Calculated properties

DFT (r2SCAN) run on Mo10Nb5Zr (space group #121), closely spaced impurity pair finished: closest separation of the Zr atom pair = 3.220 angstrom